Computed values

dimerized Si(100) (2×1) carrying 0.8 Cl atoms/nm² on former OH sites of an adlayer of one OH and one H per dimer, with all OH lined up on one side of the row, recoil ejection of Cl from the surface, Cl atom 0.14 Å below the topmost atom, with 1 Cl-Si bond to the surface, recoil along the outward surface normal, 1.18 nm² cell, 0 K by r2SCAN+rVV10 on r2SCAN geometries (remark: the same calculation in r2SCAN missed its lab check on differences between elements' cohesive energies) => single-point removal energy of neutral Cl with no geometry optimization 4.25 eV